DFT results

- AgS2 (P21/c, No. 14): r²SCAN+rVV10 volume 20.6 Å³/atom